Au(111) slab, initially bare, with O surface coverage of 6.9 atoms per square nanometre (0.87 nm² cell) was studied in r²SCAN+rVV10 (remark: a rebuilt layer, which a real surface needn't reach; from a provisional projection), where its mean O-Au ICOHP for added O bonded to 3 Au equals -2.73 eV and its ICOBI-derived mean bond order of O–Au bonds formed by added O having 3 Au in the first coordination shell equals 0.37.